{"formula": "an O vacancy with added F near the interface of amorphous La2O3 on amorphous SiO2", "case": "0.5 Å into the amorphous La2O3 from interface 1", "xc": "r²SCAN", "remark": "one site in one model; a nearby site is lower; a lower state of another sort isn't counted; a lower structure may be missing; not checked against measurements", "energy to release F to an interstitial site 4.8 Å into amorphous SiO2, Fermi level at the VBM of amorphous La2O3 [eV]": 4.64}